With r2SCAN+rVV10, we obtain for C30H18CuN2O8Re2S10 (P-1) a mean Bader charge (S) of 0.32 e. Calculations on niobium(IV) pyrophosphate (P21) with r²SCAN yield an other spins edge below the valence band top of 3.57 eV and an other spins edge above the conduction band bottom of 0.51 eV. Calculations on BeCaTeO5 (C2/c) with r2SCAN shifted to the HSE06 gap yield a refractive index at 589 nm (at 10° from c) of 1.80, a refractive index at 589 nm (along b) of 1.86 and a refractive index at 589 nm (at 35° from a) of 1.86. Calculations on Zn2Pd2Sc (C2/m) with r²SCAN yield a mean Bader basin volume (Sc) of 10.6 Å³, a mean Bader basin volume (Pd) of 19.8 Å³ and a mean Bader basin volume (Zn) of 14.5 Å³. With r2SCAN+U, we obtain for CrAg3F6 (R-3c) an electron density of states mass of 0.37 m_e, an effective density of conduction states at 300 K of 5.7e+18 per cm³, a distance to the next conduction band of its spin of 1.45 eV, a distance to the conduction bottom of the other spin of 0.05 eV, a hole mass of 11 m_e and a hole density of states mass of 8.6 m_e. With r2SCAN+U+rVV10, we obtain for ScVCl6 (C2/c) an electron mass within layers of 5.4 m_e, an electron density of states mass of 6.3 m_e, an effective density of conduction states at 300 K of 4e+20 per cm³, a distance to the next conduction band of its spin of 1.13 eV, a hole mass of 15 m_e and a hole mass within layers of 10 m_e. Calculations on GaIrRuSc (Pmmm) with r²SCAN yield an interband ε2 (0.5 eV) of 37, an interband ε2 (0.75 eV) of 21, an interband ε2 (1 eV) of 12, an interband ε2 (1.25 eV) of 11, an interband ε2 (1.5 eV) of 11 and an interband ε2 (2 eV) of 15. Calculations on VScF7 (Cmcm) with r2SCAN+U yield an elastic constant (C11) of 152 GPa, an elastic constant (C12) of 56.6 GPa, an elastic constant (C13) of 111 GPa, an elastic constant (C22) of 106 GPa, an elastic constant (C23) of 49.9 GPa and an elastic constant (C33) of 202 GPa.